DFT results

According to r²SCAN+rVV10, the (001) surface of KAl6O2N5 (P-4m2) has an ionization potential (IP) of 0.97 eV.

According to r²SCAN+U, the (111) surface of AlWO4 (P21/c) has an ionization potential (IP) of 6.01 eV.

According to r²SCAN+rVV10, the (010) surface of KYZnTe3 (Cmcm) has an ionization potential (IP) of 3.53 eV.

According to r2SCAN meta-GGA, a (11-20)-oriented surface of rhombohedral Al₄IrF₁₅ (R-3c) has an ionization potential (IP) of 8.00 eV.

At the r2SCAN meta-GGA level, the (01-12) surface of KTiO(OH)3 (R-3c) shows an ionization potential (IP) of 6.03 eV.

According to r2SCAN meta-GGA, a (001)-oriented surface of monoclinic Ba₄O(O₂)₃ (C2/m) has an ionization potential (IP) of 4.34 eV.

At the r2SCAN meta-GGA level, a (0001)-oriented surface of rhombohedral lanthanum oxyiodide (R-3m) shows an ionization potential (IP) of 6.67 eV.

At the r2SCAN meta-GGA level, a (102)-oriented surface of monoclinic ordered Cd₀.₂₅Zn₀.₇₅O (P2₁) shows an ionization potential (IP) of 5.74 eV.

According to r²SCAN+U+rVV10, a (0001)-oriented surface of rhombohedral bismuth ferrite (R-3) has an ionization potential (IP) of 4.40 eV.

According to r2SCAN meta-GGA, the (001) surface of Ca7CdZn16Sb16 (C2/m) has an ionization potential (IP) of 4.49 eV.

At the r2SCAN meta-GGA level, a (0001)-oriented surface of rhombohedral dysprosium oxyfluoride (R-3m) (remark: 4f levels left out) shows an ionization potential (IP) of 6.73 eV.

At the r2SCAN meta-GGA level, a (302)-oriented surface of orthorhombic K₃Zn₃As₂P (Cmcm) shows an ionization potential (IP) of 3.74 eV.